DFT results

Cr at the Σ13 (431) symmetric tilt grain boundary about [$\bar{1}$11] in bcc Mo, one solute atom per 1.01 nm² | DFT (PBEsol) (remark: only its sign in r2SCAN was checked against measurements) | free-surface minus interface segregation energy per solute atom (Rice-Wang, negative = embrittling), with the most stable site on either fracture surface: 0.60 eV
Y-segregated Cu(111)/Ru(0001) coincidence interface, one solute atom per 0.72 nm², matched at 13:12 surface cells, rotated by 16.1°, Ru strained by -2.7% and -2.7% | r2SCAN meta-GGA (remark: this method missed its lab check; an idealized interface, with no sites tried inside the Ru; the conductor would break within itself first) | Rice-Wang change in cleavage work per impurity atom (negative when embrittling), impurity left on the Cu side of the cleaved interface: -0.83 eV | ΔW$_{sep}$ (solute on the Cu fracture surface): -0.18 J/m²
Ni at the coincidence-type interphase boundary between (111)-oriented Cu and (0001)-oriented, Ta-terminated trigonal Ta$_{2}$N, one solute atom per 0.72 nm², matched at 13:9 surface cells, rotated by 13.9°, Ta2N strained by -1.2% and -1.2% | r2SCAN meta-GGA (remark: this method missed its lab check; an idealized interface, with no sites tried inside the Ta2N; the conductor would break within itself first) | Rice-Wang change in cleavage work per impurity atom (negative when embrittling), impurity left on the Cu side of the cleaved interface: 0.28 eV | ΔW$_{sep}$ (solute on the Cu fracture surface): 0.06 J/m²
Si→Al substitution at the coincident-site-lattice interface of C54 TiSi$_{2}$(001) and body-centered cubic Ta(110), one solute atom per 1.18 nm², matched at 6:15 surface cells, rotated by 10.7°, Ta strained by 1.6% and 0.2%, with a the shortest axis and c the longest | r2SCAN meta-GGA (remark: this method missed its lab check; an idealized interface, with no sites tried inside the Ta; the conductor would break within itself first) | free-surface minus interface segregation energy per solute atom (Rice-Wang, negative = embrittling), with the solute on the TiSi$_{2}$ fracture surface: -0.01 eV | shift in the work of separation per unit interface area due to segregation, for cleavage leaving the solute on TiSi$_{2}$: 0.00 J/m²
Al-segregated Rh(111)/Ti(0001) coincidence interface, one solute atom per 1.00 nm², matched at 16:13 surface cells, rotated by 13.9°, Ti strained by 1.6% and 1.6% | DFT (PBEsol) (remark: the same calculation in r2SCAN missed its lab check; an idealized interface, with no sites tried inside the Ti; the conductor would break within itself first) | Rice-Wang change in cleavage work per impurity atom (negative when embrittling), impurity left on the Ti side of the cleaved interface: 1.92 eV
Nb at the coincidence interface of Cu(111) with bcc Ta(110), one solute atom per 0.78 nm², matched at 14:10 surface cells, rotated by 10.2°, Ta strained by 3.1% and -2.7% | DFT (PBEsol) (remark: the same calculation in r2SCAN missed its lab check; an idealized interface, with no sites tried inside the Ta; the conductor would break within itself first) | Rice-Wang change in cleavage work per impurity atom (negative when embrittling), impurity left on the Ta side of the cleaved interface: 1.11 eV
Ta_Ir at the Σ3 (112)[1$\bar{1}$0] STGB in CsCl-type IrAl, one solute atom per 0.88 nm² | DFT (PBEsol) (remark: not checked against measurements) | free-surface minus interface segregation energy per solute atom (Rice-Wang, negative = embrittling), with the most stable site on either fracture surface: -0.50 eV
interstitial O at the coincidence interface of RuAl(110) with O-terminated α-quartz SiO2(0001), one solute atom per 1.26 nm², matched at 10:6 surface cells, rotated by 0°, SiO2 strained by 1.1% and -1% | RPBE (remark: the same calculation in r2SCAN missed its lab check; an idealized interface, with no sites tried inside the SiO2; the partner has distorted; the host has moments that may be an artifact; the interface was relaxed in a higher electronic state; the conductor would break within itself first; the fracture surfaces are metastable; the bare oxygen-rich face may have a lower form) | free-surface minus interface segregation energy per solute atom (Rice-Wang, negative = embrittling), with the solute on the RuAl fracture surface: -1.02 eV
Re-segregated Mo(110)/Ti(0001) coincidence interface, one solute atom per 1.05 nm², matched at 15:14 surface cells, rotated by 0.4°, Ti strained by 1.4% and -0.6% | RPBE (remark: the same calculation in r2SCAN missed its lab check; an idealized interface, with no sites tried inside the Ti; the partner has distorted; a lower, rearranged form isn't counted; may depend strongly on the coverage; the host has moments that may be an artifact) | Rice-Wang change in cleavage work per impurity atom (negative when embrittling), impurity left on the Mo side of the cleaved interface: 1.22 eV
F solute atom in the Σ9 (114)/[1$\bar{1}$0] symmetric tilt GB of face-centred cubic Cu, one solute atom per 1.08 nm² | DFT (PBEsol) (remark: only its sign in r2SCAN was checked against measurements) | Rice-Wang strengthening energy per solute atom (positive = strengthening, negative = embrittling), solute left at its as-cleaved site: -1.90 eV
Al substituting for Si at the coincidence interface of Si-terminated CoSi2(111) with two sheets of graphene, one solute atom per 1.10 nm², matched at 3:7 surface cells, rotated by 10.9°, graphene strained by 0.1% and 0.1% | r2SCAN+rVV10 (remark: the same calculation in r2SCAN missed its lab check; an idealized interface, with no sites tried inside the graphene) | free-surface minus interface segregation energy per solute atom (Rice-Wang, negative = embrittling), with the solute on the CoSi$_{2}$ fracture surface: 0.00 eV | shift in the work of separation per unit interface area due to segregation, for cleavage leaving the solute on CoSi$_{2}$: 0.00 J/m²
Sn at the Σ9 (114)[1-10] symmetric tilt grain boundary in fcc Ir, one solute atom per 1.25 nm² | DFT (PBEsol) (remark: only its sign in r2SCAN was checked against measurements; the parted cell's thin grains changed as it relaxed) | free-surface minus interface segregation energy per solute atom (Rice-Wang, negative = embrittling), with the most stable site on either fracture surface: -1.82 eV
interstitial O at the coincidence interface of C54 TiSi2(001) with N-terminated TiN(111), one solute atom per 1.38 nm², matched at 7:19 surface cells, rotated by 4.2°, TiN strained by -3.1% and -3.6%, with a the shortest axis and c the longest | RPBE (remark: the same calculation in r2SCAN missed its lab check; an idealized interface, with no sites tried inside the TiN; may depend strongly on the coverage; the fracture surfaces are metastable; the host has moments that may be an artifact; the conductor would break within itself first) | free-surface minus interface segregation energy per solute atom (Rice-Wang, negative = embrittling), with the solute on the TiN fracture surface: 2.46 eV
Ti at the coincidence interface of Ir(111) with two sheets of graphene, one solute atom per 0.83 nm², matched at 13:16 surface cells, rotated by 13.9°, graphene strained by -0.5% and -0.5% | r2SCAN+rVV10 (remark: the same calculation in r2SCAN missed its lab check; an idealized interface, with no sites tried inside the graphene) | Rice-Wang change in cleavage work per impurity atom (negative when embrittling), impurity left on the Ir side of the cleaved interface: 0.00 eV | ΔW$_{sep}$ (solute on the Ir fracture surface): 0.00 J/m²
Si at the coincidence interface of Ir(111) with N-terminated wurtzite AlN(000-1), one solute atom per 0.77 nm², matched at 4:3 surface cells, rotated by 30°, AlN strained by 1% and 1% | r2SCAN meta-GGA (remark: this method missed its lab check; an idealized interface, with no sites tried inside the AlN; the fracture surfaces are metastable; includes a transfer of charge that parted faces wouldn't have) | free-surface minus interface segregation energy per solute atom (Rice-Wang, negative = embrittling), with the solute on the AlN fracture surface: -1.57 eV | shift in the work of separation per unit interface area due to segregation, for cleavage leaving the solute on AlN: -0.33 J/m²
Mn on the Ru site at the coincidence interface between RuAl(110) and N-terminated TiN(111), one solute atom per 1.64 nm², matched at 13:21 surface cells, rotated by 11.3°, TiN strained by 1.7% and -1.2% | r2SCAN meta-GGA (remark: this method missed its lab check; an idealized interface, with no sites tried inside the TiN; the host has moments that may be an artifact) | free-surface minus interface segregation energy per solute atom (Rice-Wang, negative = embrittling), with the solute on the TiN fracture surface: -0.28 eV | shift in the work of separation per unit interface area due to segregation, for cleavage leaving the solute on TiN: -0.03 J/m²
interstitial H at the coincidence interface of Al3Sc(111) with N-terminated wurtzite AlN(000-1), one solute atom per 1.16 nm², matched at 4:13 surface cells, rotated by 13.9°, AlN strained by 3.2% and 3.2% | r2SCAN meta-GGA (remark: this method missed its lab check; an idealized interface, with no sites tried inside the AlN; on the faces it's nearly two separate defects; the conductor would break within itself first; the fracture surfaces are metastable) | free-surface minus interface segregation energy per solute atom (Rice-Wang, negative = embrittling), with the solute on the Al$_{3}$Sc fracture surface: -0.39 eV | shift in the work of separation per unit interface area due to segregation, for cleavage leaving the solute on Al$_{3}$Sc: -0.05 J/m²
Ti_Mo substitution at the coincidence-site-lattice interface between tetragonal MoSi$_{2}$(110) and bcc Ta(110), one solute atom per 1.06 nm², matched at 3:7 surface cells, rotated by 24.7°, Ta strained by 1.4% and -3.1% | r2SCAN meta-GGA (remark: this method missed its lab check; an idealized interface, with no sites tried inside the Ta; the conductor would break within itself first) | Rice-Wang change in cleavage work per impurity atom (negative when embrittling), impurity left on the Ta side of the cleaved interface: 1.89 eV | ΔW$_{sep}$ (solute on the Ta fracture surface): 0.29 J/m²
W on a Si site at the Σ5 (310)[001] symmetric tilt grain boundary of CaF2-type NiSi$_{2}$, one solute atom per 0.92 nm² | RPBE (remark: not checked against measurements; may depend strongly on the coverage; the fracture surfaces are metastable; the cut leaves faces that lie above the crystal's plain ones) | free-surface minus interface segregation energy per solute atom (Rice-Wang, negative = embrittling), with the most stable site on either fracture surface: 0.62 eV
Ag-for-Cu substitution at the (112)[1$\bar{1}$0] symmetric tilt grain boundary in the θ phase CuAl$_{2}$, one solute atom per 0.83 nm² | RPBE (remark: not checked against measurements; the fracture surfaces are metastable) | free-surface minus interface segregation energy per solute atom (Rice-Wang, negative = embrittling), with the most stable site on either fracture surface: -0.32 eV
C at the coincidence interface of Ir(111) with TiN(001), one solute atom per 1.02 nm², matched at 16:11 surface cells, rotated by 4.3°, TiN strained by 3.6% and 0.3% | r2SCAN meta-GGA (remark: this method missed its lab check; an idealized interface, with no sites tried inside the TiN) | Rice-Wang change in cleavage work per impurity atom (negative when embrittling), impurity left on the Ir side of the cleaved interface: -0.02 eV | ΔW$_{sep}$ (solute on the Ir fracture surface): 0.00 J/m²
Ru in place of Sc at the Al$_{3}$Sc(111)/2L graphene coincidence interface, one solute atom per 0.87 nm², matched at 3:16 surface cells, rotated by 30°, graphene strained by 1.8% and 1.8% | RPBE+D4 (remark: the same calculation in r2SCAN missed its lab check; an idealized interface, with no sites tried inside the graphene) | free-surface minus interface segregation energy per solute atom (Rice-Wang, negative = embrittling), with the solute on the Al$_{3}$Sc fracture surface: -0.04 eV
Ti in place of Ni at the NiAl(110)/Ta(110) (bcc) coincidence interface, one solute atom per 0.70 nm², matched at 2:3 surface cells, rotated by 0°, Ta strained by 0.1% and 0.1% | RPBE (remark: the same calculation in r2SCAN missed its lab check; an idealized interface, with no sites tried inside the Ta; the conductor would break within itself first) | free-surface minus interface segregation energy per solute atom (Rice-Wang, negative = embrittling), with the solute on the NiAl fracture surface: 0.10 eV
B substituting for Si at the coincidence interface of tetragonal WSi$_{2}$(110) with Si-terminated 3C-SiC(111), one solute atom per 0.71 nm², matched at 4:9 surface cells, rotated by 0.2°, SiC strained by -1.7% and -2.5% | DFT (PBEsol) (remark: the same calculation in r2SCAN missed its lab check; an idealized interface, with no sites tried inside the SiC; includes a transfer of charge that parted faces wouldn't have) | free-surface minus interface segregation energy per solute atom (Rice-Wang, negative = embrittling), with the solute on the SiC fracture surface: -1.04 eV
Al substituting for Mo at the coincidence interface of tetragonal MoSi$_{2}$(110) with Si-terminated 3C-SiC(111), one solute atom per 0.71 nm², matched at 4:9 surface cells, rotated by 0.1°, SiC strained by -2% and -2.3% | r2SCAN meta-GGA (remark: this method missed its lab check; an idealized interface, with no sites tried inside the SiC) | free-surface minus interface segregation energy per solute atom (Rice-Wang, negative = embrittling), with the solute on the MoSi$_{2}$ fracture surface: -0.90 eV | shift in the work of separation per unit interface area due to segregation, for cleavage leaving the solute on MoSi$_{2}$: -0.20 J/m²
O at the coincidence interface of Cu(111) with two sheets of 2H-MoS2, one solute atom per 1.04 nm², matched at 19:12 surface cells, rotated by 6.6°, MoS2 strained by -0.2% and -0.2% | rev-vdW-DF2 (remark: the same calculation in r2SCAN missed its lab check; an idealized interface, with no sites tried inside the MoS2; includes a transfer of charge that parted faces wouldn't have) | free-surface minus interface segregation energy per solute atom (Rice-Wang, negative = embrittling), with the solute on the MoS$_{2}$ fracture surface: 0.17 eV
P replacing Sc at the coincidence interface between Al$_{3}$Sc(111) and Ru(0001), one solute atom per 0.87 nm², matched at 3:13 surface cells, rotated by 16.1°, Ru strained by 2.7% and 2.7% | DFT (PBEsol) (remark: the same calculation in r2SCAN missed its lab check; an idealized interface, with no sites tried inside the Ru; the conductor would break within itself first) | Rice-Wang change in cleavage work per impurity atom (negative when embrittling), impurity left on the Ru side of the cleaved interface: -0.62 eV
As substituting for Si at the coincidence interface of tetragonal MoSi2(110) with Ru(0001), one solute atom per 1.24 nm², matched at 7:19 surface cells, rotated by 4.2°, Ru strained by 1.6% and 1.3% | DFT (PBEsol) (remark: the same calculation in r2SCAN missed its lab check; an idealized interface, with no sites tried inside the Ru; the conductor would break within itself first) | Rice-Wang change in cleavage work per impurity atom (negative when embrittling), impurity left on the Ru side of the cleaved interface: -1.04 eV
Al-site Ru at the commensurate Al$_{3}$Sc(111)/TiN(111) heterointerface, Ti-terminated on the TiN side, one solute atom per 0.87 nm², matched at 1:4 surface cells, rotated by 0°, TiN strained by -3.4% and -3.4% | RPBE (remark: the same calculation in r2SCAN missed its lab check; an idealized interface, with no sites tried inside the TiN; the conductor would break within itself first) | free-surface minus interface segregation energy per solute atom (Rice-Wang, negative = embrittling), with the solute on the Al$_{3}$Sc fracture surface: 0.18 eV
interstitial H at the metastable form of the coincidence interface of IrAl(110) with O-terminated α-quartz SiO2(0001), one solute atom per 1.27 nm², matched at 10:6 surface cells, rotated by 0°, SiO2 strained by 1.4% and -0.6% | DFT (PBEsol) (remark: the same calculation in r2SCAN missed its lab check; an idealized interface, with no sites tried inside the SiO2; the partner has distorted; the clean interface may be only metastable; the fracture surfaces are metastable; the conductor would break within itself first; the bare oxygen-rich face may have a lower form) | free-surface minus interface segregation energy per solute atom (Rice-Wang, negative = embrittling), with the solute on the IrAl fracture surface: -0.09 eV
Ti on the Ni sublattice at the Σ7 (321)[$\bar{1}$11] symmetric tilt GB of CsCl-ordered NiAl, one solute atom per 0.92 nm² | r2SCAN meta-GGA (remark: not checked against measurements) | Rice-Wang strengthening energy per solute atom (positive = strengthening, negative = embrittling), solute left at its as-cleaved site: 0.35 eV | ΔW$_{sep}$ (solute at its as-cleaved surface site): 0.06 J/m² | ΔE$_{seg}$,surf vs substitutional site in bulk NiAl, as-cleaved solute position, negative if bound: -0.83 eV
Nb at the Rh/β-Si$_{3}$N$_{4}$ coincidence phase boundary, (111) plane of Rh against (0001) plane of β-Si$_{3}$N$_{4}$, one solute atom per 1.56 nm², matched at 25:3 surface cells, rotated by 30°, Si3N4 strained by 2% and 2% | DFT (PBEsol) (remark: the same calculation in r2SCAN missed its lab check; an idealized interface, with no sites tried inside the Si3N4; the fracture surfaces are metastable; includes a transfer of charge that parted faces wouldn't have) | free-surface minus interface segregation energy per solute atom (Rice-Wang, negative = embrittling), with the solute on the Si$_{3}$N$_{4}$ fracture surface: 2.47 eV